{"compound": "Na3AgIn2", "space_group": "No. 227", "method": "r²SCAN", "colour CIELAB (L*)": 81, "colour CIELAB (a*)": 7, "colour CIELAB (b*)": -1, "colour CIELAB (C*)": 7}
{"compound": "CrFe4Co10Ge5", "space_group": "No. 166", "method": "r²SCAN", "site moments (Cr) [μB]": 2.44}
{"compound": "VPt12In3", "space_group": "No. 123", "method": "r²SCAN", "states at Fermi level with spin-orbit coupling [per eV per atom]": 0.64}
{"compound": "RbCrUO6", "space_group": "No. 14", "method": "r2SCAN+U", "mean electron mass [m_e]": 49.00}
{"compound": "RhPdZn2", "space_group": "No. 123", "method": "r²SCAN", "resistivity times mean free path along worst axis [×10⁻¹⁶ Ω m²]": 15.0}
{"compound": "SrRhCu", "space_group": "No. 12", "method": "r²SCAN", "site moments (Rh) [μB]": 0.08}
{"compound": "La3Tl5", "space_group": "No. 63", "method": "r²SCAN", "unscreened plasma energy of free electrons [eV]": 2.33, "least unscreened plasma energy over polarisations [eV]": 2.26, "lowest plasmon [eV]": 10.86, "plasmonic quality −ε1/ε2 at 633 nm": 0.15, "sunlight absorbed by an opaque piece [%]": 42, "daylight through a 10 nm film [%]": 25}
{"compound": "ordered AmSe1.75S0.25", "space_group": "No. 1", "method": "r²SCAN", "nearest neighbours (Se–Se) [Å]": 2.52, "nearest neighbours (Am–S) [Å]": 2.89, "nearest neighbours (Am–Se) [Å]": 2.94}
{"compound": "C9H8N2O7", "space_group": "Fdd2", "method": "r2SCAN+rVV10", "electrons per atom (filled shells, N 2p)": 3.0, "band centre from the valence band top (filled shells, N 2p) [eV]": -5.48}
{"compound": "YSc2Rh9", "space_group": "R-3m", "method": "r²SCAN", "electrons per atom (filled shells, Y 4d)": 1.9, "band centre from the Fermi level (filled shells, Y 4d) [eV]": -2.63, "electrons per atom (filled shells, Sc 3d)": 1.7, "band centre from the Fermi level (filled shells, Sc 3d) [eV]": -2.14, "electrons per atom (filled shells, Rh 4d)": 8.3, "band centre from the Fermi level (filled shells, Rh 4d) [eV]": -2.70}
{"compound": "La2Pt3Al4Si2", "space_group": "Cmmm", "method": "r²SCAN", "electrons per atom (filled shells, Al 3p)": 2.1, "band centre from the Fermi level (filled shells, Al 3p) [eV]": -3.57, "electrons per atom (filled shells, Si 3p)": 2.8, "band centre from the Fermi level (filled shells, Si 3p) [eV]": -3.14}
{"compound": "BaMn(SO4)2", "space_group": "No. 150", "method": "HSE06", "calculated band gap [eV]": 6.41}
{"compound": "FeAsSe", "space_group": "No. 10", "method": "r²SCAN", "nearest neighbours (Fe–Se) [Å]": 2.33, "nearest neighbours (Fe–As) [Å]": 2.38}
{"compound": "KSr3Br7", "space_group": "No. 63", "method": "r2SCAN+rVV10", "mean Bader charge (K) [e]": 0.84, "mean Bader charge (Sr) [e]": 1.62, "mean Bader charge (Br) [e]": -0.81}
{"compound": "Na3Ce2TiS6", "space_group": "No. 12", "method": "r²SCAN", "volume [Å³/atom]": 22.9}
{"compound": "CaAg2Al2", "space_group": "No. 129", "method": "r²SCAN", "elastic constant (C11) [GPa]": 90.6, "elastic constant (C12) [GPa]": 47.4, "elastic constant (C13) [GPa]": 66.3, "elastic constant (C33) [GPa]": 91.8, "elastic constant (C44) [GPa]": 29.0, "elastic constant (C66) [GPa]": 27.9}
{"compound": "Cs4MnGe3Br12", "space_group": "Im-3m", "method": "r2SCAN+U+rVV10", "mean Bader basin volume (Cs) [Å³]": 38.4, "mean Bader basin volume (Mn) [Å³]": 12.3, "mean Bader basin volume (Ge) [Å³]": 16.8, "mean Bader basin volume (Br) [Å³]": 36.5}
{"compound": "CrSnMoO6", "space_group": "No. 102", "method": "r2SCAN+U", "electrons per atom (filled shells, Mo 4d)": 3.5, "band centre from the valence band top (filled shells, Mo 4d) [eV]": -4.27, "electrons per atom (filled shells, O 2p)": 5.0, "band centre from the valence band top (filled shells, O 2p) [eV]": -3.53}
{"compound": "AgHf2(PO4)3", "space_group": "R-3c", "method": "r²SCAN", "field gradient Vzz (P) [×10²¹ V/m²]": 0.40, "field gradient's asymmetry (P)": 0.33}
{"compound": "CH7F5N4Zr", "space_group": "Pnma", "method": "r2SCAN+rVV10", "energy above hull [meV/atom]": 76, "cohesive energy [eV/atom]": 4.47, "density [g/cm³]": 2.46}
{"compound": "Cs3Bi2PuS6", "space_group": "C2/m", "method": "r2SCAN+rVV10", "electron density of states mass [m_e]": 8.7, "effective density of conduction states at 300 K [per cm³]": 6.4e+20, "distance to the next conduction band of its spin [eV]": 0.00, "distance to the conduction bottom of the other spin [eV]": 0.31, "hole density of states mass [m_e]": 17, "effective density of valence states at 300 K [per cm³]": 1.8e+21}
{"compound": "Pd2Zn", "space_group": "No. 62", "method": "r²SCAN", "colour CIELAB (L*)": 83, "colour CIELAB (a*)": 0.00, "colour CIELAB (b*)": 5, "colour CIELAB (C*)": 5}
{"compound": "Ti10FeSb5", "space_group": "No. 97", "method": "r²SCAN", "electrons per atom (filled shells, Ti 3d)": 3.0, "band centre from the Fermi level (filled shells, Ti 3d) [eV]": -1.43, "electrons per atom (filled shells, Fe 3d)": 6.7, "band centre from the Fermi level (filled shells, Fe 3d) [eV]": -2.47, "electrons per atom (filled shells, Sb 5s)": 1.5, "band centre from the Fermi level (filled shells, Sb 5s) [eV]": -10.49}
{"compound": "VAs2O7", "space_group": "No. 4", "method": "r2SCAN+U", "shear modulus [GPa]": 31.7, "Young's modulus [GPa]": 79.9, "Poisson ratio": 0.26, "density [g/cm³]": 3.78, "hydrostatic bulk modulus [GPa]": 44.5, "universal anisotropy index": 2.7}